BaRhPdBi2 (P2_1/m, monoclinic) by HSE03 -> calculated band gap 0.00 eV
ordered Rb0.5Na2.5As (Immm, orthorhombic) by MACE-MPA-0 (machine-learned potential) -> compression modulus 17 GPa
RbCl3 (R-3m, rhombohedral) by DFT-r2SCAN -> calculated largest spacing between adjacent energy levels near the Fermi level 2.851 eV, calculated ε(lowest unoccupied) − ε(highest occupied) 2.851 eV
(010)-oriented Ag2SiSe3 surface (P2_1/c, monoclinic), 6.9 Å film by DFT-r2SCAN -> ionisation energy 5.69 eV
omega-WB2, gallium-for-boron substitution (Ga_B) (site 1 of 3), 12.5% Ga by DFT-HSE06 -> electronic density of states near the Fermi level (within about 0.4 eV) 0.301 states/eV per atom
YbSn3 (Pm-3m, cubic) by r2SCAN+D3(BJ) (remark: 4f levels left out) -> calculated band gap 0.00 eV
Ni9Al2Ge (P4/mmm, tetragonal), neutral germanium vacancy (V_Ge), 48-atom cell by DFT-PBEsol -> electronic density of states near the Fermi level (within about 0.4 eV) 0.995 states/eV per atom, spin polarization P close to the Fermi level -25.13 %, net spin magnetization integrated over the cell 8.696 μ_B, largest on-site spin moment 0.320 μ_B
ScMo2Al4 (I4/mmm, tetragonal) by DFT-r2SCAN -> elastic modulus C33 326.5 GPa, elastic modulus C44 80.55 GPa, Poisson's ratio (Voigt–Reuss–Hill average) 0.232, speed of sound (longitudinal, polycrystalline) 7.399 km/s, transverse acoustic velocity vT in polycrystalline form 4.369 km/s, θD from the mean sound velocity 566.1 K
MgBe7C4 (P-43m, cubic) by DFT-r2SCAN -> V/N 7.6 A^3/atom
Sc2Pt5Ge (Pbam, orthorhombic), gold-for-platinum substitution (Au_Pt) (site 2 of 3), 10% Au by r2SCAN-L -> electronic density of states near the Fermi level (within about 0.4 eV) 0.462 states/eV per atom
In3Al4P2As5 (Cm, monoclinic) by DFT (LDA) -> V/N 23.7 A^3/atom
Fe2Co3 (P-6m2, hexagonal) by DFT-r2SCAN -> electronic density of states near the Fermi level (within about 0.4 eV) 0.918 states/eV per atom, spin polarization P close to the Fermi level -72.60 %, largest on-site spin moment 2.718 μ_B
TaPd7 (C2/m, monoclinic) by DFT-PBEsol -> electronic density of states near the Fermi level (within about 0.4 eV) 0.630 states/eV per atom
(100)-oriented Pt2CuGa surface (I4/mmm, tetragonal), 9.9 Å film by r2SCAN+SOC -> E_vac − EF 4.94 eV
BaNiO3 (P6_3mc, hexagonal), rubidium-for-barium substitution (Rb_Ba), 1 in 6 by DFT-HSE06 -> calculated largest spacing between adjacent energy levels near the Fermi level 3.075 eV, calculated ε(lowest unoccupied) − ε(highest occupied) 0.000 eV
CdZn2STeSe (I2_12_12_1, orthorhombic) by DFT-PBEsol -> calculated band gap 0.15 eV
stannite Cu2HgGeTe4 (I-42m), (100) surface, 15.3 Å film by r2SCAN+rVV10 -> surface energy γ 0.63 J m-2
Ta3W2Mo (Pm), neutral Ta vacancy (next to 5 Ta and 3 W), 36-atom cell by DFT-r2SCAN -> electronic density of states near the Fermi level (within about 0.4 eV) 0.733 states/eV per atom
Li4Si2SeS5 (Cm, monoclinic) by DFT-PBEsol -> compression modulus 37 GPa
Fe6IrPtAl8 (I4/mmm, tetragonal) by MACE-MPA-0 (machine-learned potential) -> V/N 12.4 A^3/atom
Ti5Ta3C4 (R3m, rhombohedral), hafnium-for-titanium substitution (Hf_Ti) (site 1 of 3), 1 in 20 by r2SCAN+SOC -> electronic density of states near the Fermi level (within about 0.4 eV) 0.596 states/eV per atom
SnZnSSe (R3m, rhombohedral), sheet, 1 layer by HSE06@PBE (remark: doubtful) -> CBM depth below vacuum 3.69 eV
Y3Co2 (P-3m1), (0001) surface, 11.6 Å film by DFT-PBEsol -> nearest-neighbor distance averaged over all atoms 2.744 Å, slab thickness between the outermost nuclei 9.622 Å, minimum interatomic distance 2.728 Å
(100)-oriented Y5AuSe4 surface (I4/m, tetragonal), 18.1 Å film by DFT-PBEsol -> surface energy γ 1.02 J m-2
Ti6RuCu5 (Cm, monoclinic), neutral interstitial hydrogen atom (H_i), 36-atom cell by DFT-r2SCAN -> electronic density of states near the Fermi level (within about 0.4 eV) 0.708 states/eV per atom
HfVS2Te2 (P2/m, monoclinic), sheet, 1 layer by rev-vdW-DF2 -> enthalpy of formation -0.80 eV per atom
MgHg4Zn3S8 (P3m1, trigonal), neutral sulfur vacancy (V_S) (site 2 of 8), 48-atom cell by DD-RSH-CAM -> calculated largest spacing between adjacent energy levels near the Fermi level 1.480 eV, calculated ε(lowest unoccupied) − ε(highest occupied) 1.480 eV
Ni3Si (Pm-3m, cubic) by r2SCAN+rVV10 -> electronic density of states near the Fermi level (within about 0.4 eV) 0.595 states/eV per atom
ordered MoSe1.6Te0.4 (Cm, monoclinic), sheet, 2 layers by r2SCAN+D3(BJ) -> cleaving energy 0.45 J m-2
CsHgBiF6 (P312), (11-20) surface, 9.4 Å film by HSE12+SOC (remark: doubtful: it includes the strain energy of another functional's geometry) -> surface energy γ 0.13 J m-2
(001)-oriented RuPS surface (P2_1/c, monoclinic), 5.4 Å film by BLYP -> E_vac − EF 4.77 eV
(11-20)-oriented AlBiS2 surface (R-3m, rhombohedral), 10.5 Å film by DFT-r2SCAN -> CBM depth below vacuum 4.54 eV